When Ti3PdZn2 (space group P4mm) is calculated with r²SCAN, the closest Pd–Zn contact distance is 2.67 Å, the closest Ti–Pd contact distance is 2.67 Å and the closest Ti–Zn contact distance is 2.71 Å.
When MnHfF6 (space group No. 225) is calculated with r²SCAN+U shifted to the HSE06 gap, the photon energy at which the direct absorption coefficient reaches 10 μm⁻¹ is 7.73 eV, the direct contribution to the absorption coefficient at 589 nm is 0.00 per μm and the photovoltaic efficiency limit of a 0.5 μm film from direct optical transitions is 0.0 %.